1. IrCo3TaNb (R3m): MACE-MPA-0 (machine-learned potential) elastic stiffness coefficient c44 99.64 GPa, ν (Hill average) 0.340, polycrystalline longitudinal sound velocity 5.535 km/s, shear sound speed (polycrystalline) 2.725 km/s, Debye temperature ΘD from the average sound velocity 382.1 K